Simulation summary

Within r2SCAN, NiIrSi₂ (space group Pmc2₁, #26) is found to have a principal component of the electric field gradient at the iridium site of 18.4 ×10²¹ V/m² and an Ir quadrupolar asymmetry parameter ηQ of 0.25. Within r2SCAN, Ba₂AgAu (space group Amm2, #38) is found to have a principal component of the electric field gradient at the gold site of 12.0 ×10²¹ V/m², an Au quadrupolar asymmetry parameter ηQ of 0.44, an unsigned quadrupole coupling constant (QCC) of Au of 159 MHz and a highest zero-field quadrupole resonance frequency of the Au nuclei of 82.2 MHz.